DFT results

- HRbS (space group P21/m, No. 11): r²SCAN+rVV10 calculated band gap E_g 3.65 eV
- Li6Na2O6Pt (space group R-3, No. 148): HSE06 calculated band gap E_g 3.80 eV
- O3PdS (space group C2/m, No. 12): HSE06 calculated band gap E_g 2.28 eV
- TlPbPrBr6 (space group P-31c): HSE06 (remark: 4f levels left out) calculated band gap E_g 4.21 eV
- Ni2IrPt (space group R-3m): r2SCAN calculated band gap E_g 0.00 eV
- CoFe3Nb2 (space group P63/mmc, No. 194): r2SCAN calculated band gap E_g 0.00 eV
- C14H14AgClN4O6 (space group C2/c, No. 15): r²SCAN+rVV10 calculated band gap E_g 2.45 eV
- LaSr2Zn6 (space group P6/mmm, No. 191): r2SCAN calculated band gap E_g 0.00 eV
- Ag2O12Te3Ti (space group C2/m, No. 12): HSE06 calculated band gap E_g 2.50 eV
- Cs2NaNpCl6 (space group I4/m): HSE06 calculated band gap E_g 3.75 eV
- CsHg2MnBr8 (space group P-1): HSE06 calculated band gap E_g 1.17 eV
- Au3CuLa2 (space group Pmm2, No. 25): r2SCAN calculated band gap E_g 0.00 eV
- Cs2PbMnF6 (space group Fm-3m): HSE06 calculated band gap E_g 4.85 eV
- AgAlSe4Si (space group I-4, No. 82): HSE06 calculated band gap E_g 2.94 eV
- As2O4Sn (space group P21/c, No. 14): HSE06 calculated band gap E_g 3.46 eV
- IrScSi2 (space group Pnma, No. 62): r2SCAN calculated band gap E_g 0.00 eV